Formula & Symmetry & Case & Method & Result \\
\hline
tetragonal Ca1 O6 Sn1 Sr1 Ti1 & I$\bar{4}$, tetragonal & -1.5% (100) biaxial strain & PBE & total energy per atom referenced to zero strain 5.951 meV atom⁻¹; mean in-plane stress (negative in compression) -4.975 GPa \\
hexagonal As1 B1 & P6$_3$/mmc, hexagonal & uniaxial ε_[11$\bar{2}$0] = +4.5%, ε$_⊥$ = 0 & GFN1-xTB (tight binding) & total energy per atom referenced to zero strain 38.69 meV atom⁻¹; uniaxial stress (tension positive) 15.09 GPa \\